compound	symmetry	case	theory	remark	result	experiment
Cd(OH)F (cadmium hydroxyfluoride)	P212121, No. 19	-	HSE06+D3	-	calculated band gap 3.83 eV	-
Si3B2N6	I-43m	-	r2SCAN	-	bulk modulus 166 GPa	-
Mo3Y2N6	P63/mcm, No. 193	(11-23) slab	r2SCAN	-	surface energy 2.03 J/m²	-
La2SeS2	Pnma	-	r2SCAN	-	volume 26.2 Å³ per atom	-
Al4Ba	I4/mmm, No. 139	(100) slab	r2SCAN	-	work function 3.42 eV	-
Ni9O14	P-1, No. 2	-	r²SCAN+U	-	bulk modulus 133 GPa	-
Sn22GdSbO48	Cmm2, No. 35	-	PBEsol, on the structure from r²SCAN, of the electrons alone, at long wavelengths	-	refractive index 2.162; birefringence 0.078	-
Ga3Mg6Li2NaTe12	Pmn21, No. 31	-	r²SCAN+rVV10	-	bulk modulus 33 GPa	-
ThHfC2	R-3m	-	PBEsol	-	net magnetic moment 0.00 μB per atom	-
ordered Ta0.5Nb0.5C	P63/mmc, No. 194	(10-12) slab	r2SCAN	-	surface energy 2.60 J/m²	-
ZnFe	P4/nmm, No. 129	(001) slab	r2SCAN	-	work function 4.10 eV	-
RhNi6Zr2	C2/m, No. 12	(13-1) slab	r2SCAN	-	surface energy 2.27 J/m²	-
FeMgO2	I41/amd, No. 141	-	HSE06	-	net magnetic moment 0.00 μB per atom	-
RbGa3O5	Pna21	(100) surface	r2SCAN	-	surface energy 0.79 J/m²	-
RuBiBa2O6	P63/mmc, No. 194	(0001) slab	r2SCAN	perhaps lowered by a distortion	surface energy 0.57 J/m²	-
Ti4BaO6	P4/mmm, No. 123	-	r²SCAN+U	-	bulk modulus 175 GPa	-
Ga3Pt2	P-3m1, No. 164	(01-11) slab	r2SCAN	-	surface energy 0.86 J/m²	-
SnGaInHgP4	I-4, No. 82	-	HSEsol	-	volume 23.4 Å³ per atom	-
4H hexagonal perovskite barium germanate	-	(10-12) slab	r2SCAN	-	surface energy 0.68 J/m²	-
In16PdGe7S32	C2/m, No. 12	-	r²SCANh	-	net magnetic moment 0.00 μB per atom	-
Al18AsN17	Fmm2, No. 42	v_N^×, N-rich	r2SCAN	-	formation energy 5.08 eV	-
GaBe2CuTe4	I-42m, No. 121	-	an optimally tuned hybrid (PBE-based, with a spin-orbit correction)	-	calculated excess of the least direct gap over the band gap, by the optimally tuned hybrid 0.81 eV	-
AlGa6As4Te4	F-43m, No. 216	-	r²SCAN+rVV10	-	net magnetic moment 0.00 μB per atom	-
HfZrNi6	Fm-3m	(110) surface, no spin	PBEsol	-	surface energy 2.55 J/m²	-
TiNbO4	P21	-	r2SCAN	-	formation energy -3.05 eV per atom	-
15R-SiC	R3m	-	r2SCAN	-	density 3.22 g/cm³; energy above competing phases -297 meV/atom; cohesive energy 6.44 eV/atom	density 3.21 g/cm³ (15R); SiC (phase not stated): cohesive energy 283 kcal/mol (heat of vaporization)
Sr3Ca3RhPd2	Pnma	(010) surface	r2SCAN	-	work function 2.70 eV	-
Rh2ZrMg	P63/mmc, No. 194	(20-21) slab	r2SCAN	-	surface energy 1.68 J/m²	-
Bi13O20	I23	-	r2SCAN	with most of the surface rearranged	mean surface energy of the equilibrium shape 0.45 J/m²; flatness of the equilibrium shape 1; elongation of the equilibrium shape 1; sphericity of the equilibrium shape 0.96; formation energy of a 5 nm particle -1.187 eV per atom	-
Pt16NiTi16Ge16	I-43m, No. 217	-	r2SCAN	-	formation energy -0.93 eV per atom	-
V2CN	P63/mmc, No. 194	-	r2SCAN	-	volume 8.8 Å³ per atom	-
NaYSiO4 (sodium yttrium orthosilicate)	Pnma, No. 62	-	HSE06	-	calculated least direct gap 6.22 eV; density 3.69 g/cm³; energy above competing phases -27 meV/atom	-